DFT results

compound & theory & remark & total activation energy for diffusion [eV] \\
\hline
lattice diffusion of Pt in Ru & DFT (PBEsol) & the same calculation in r2SCAN missed its lab check & 5.34 \\